Simulation summary

## unsupported 6-cation-layer (010) slab cleaved from ferroelectric o-Hf0.5Zr0.5O2 (Pca21), polar axis c, Hf and Zr in alternate planes, 2×1 cell, bare, doped with 1 Sr for Hf and 1 O vacancy per 53 Å² cell, dopants in the second cation layer
r2SCAN+rVV10 results
remark: not checked against measurements
doping reaction energy (reactant: rock-salt SrO, by-product: monoclinic HfO2): 0.130 eV per Sr
change in E_vac(dopant side) − E_vac(far side) due to doping: -0.76 eV